formula & space group & functional & magnetic moment [μB/atom] \\
\hline
Pb2RuCl8 & C2/m & r2SCAN+rVV10 & 0.0 \\
RbKNbBr$_{6}$ & P-31c & r2SCAN+rVV10 & 0.1 \\
FrRuF$_{6}$ & R-3m & r2SCAN & 0.0 \\
Ta3WRu2 & P4/mmm & r2SCAN & 0.1 \\
Cu$_{2}$InF$_{8}$ & I422 & r2SCAN & 0.1 \\
FeNi4Rh & P6/mmm & r2SCAN & 1.1 \\
Sr$_{2}$PtN$_{2}$ & I4/mmm & r2SCAN & 0.0 \\
LiAcCrH$_{6}$ & P-6m2 & r2SCAN & 0.3 \\
Rb$_{4}$Zr$_{6}$BCl$_{18}$ & C2/m & r2SCAN+rVV10 & 0.0 \\
YVFe$_{2}$ & P4/mmm & r2SCAN & 0.7 \\
MnInCl$_{6}$ & C2 & r2SCAN+U+rVV10 & 0.5 \\
Fr$_{2}$MoOF$_{5}$ & I4mm & r2SCAN+U & 0.1 \\
ZnNi$_{3}$O$_{7}$ & R-3 & r2SCAN+U & 0.0 \\
Ti$_{3}$MnCo$_{4}$ & R-3m & r2SCAN & 0.9 \\
V4SiAs2 & I4/mcm & r2SCAN & 0.0 \\
Zr2CoSi & Pmc21 & r2SCAN & 0.0 \\
LaBi$_{2}$RuO$_{8}$ & Cmmm & r2SCAN & 0.0 \\
Ti$_{2}$Co$_{3}$Ni$_{3}$ & Pmmm & r2SCAN & 0.3 \\
C$_{28}$H$_{32}$Cl$_{2}$MnN$_{8}$O$_{2}$ & P-1 & r2SCAN+rVV10 & 0.1 \\
LiCuP3O9 & P212121 & r2SCAN+U & 0.0 \\
PdAlCr$_{4}$S$_{8}$ & I-4m2 & r2SCAN & 0.0 \\
Tl3MoF7 & Cm & r2SCAN+U & 0.2 \\
Ba$_{2}$UZrO$_{6}$ & C2/m & r2SCAN+U & 0.0 \\
TiFe$_{5}$Al$_{4}$ & P4/mmm & r2SCAN & 0.0 \\
Ti$_{2}$CrNiRh$_{2}$Al$_{2}$ & P-4m2 & r2SCAN & 0.1 \\
V12Si3P & Pmmm & r2SCAN & 0.1 \\
CrPt$_{12}$In$_{3}$ & P4/mmm & r2SCAN & 0.0 \\
Ti$_{2}$MoS$_{4}$ & C2/m & r2SCAN & 0.0 \\
GaNpSn$_{2}$Br$_{8}$ & P2/m & r2SCAN+U & 0.3 \\
Fe$_{3}$Ir & Fm-3m & r2SCAN & 2.4 \\
K$_{4}$CePu$_{3}$O$_{12}$ & C2/m & r2SCAN+U & 0.0 \\
Sc3V2Si3 & P63/mcm & r2SCAN & 0.0 \\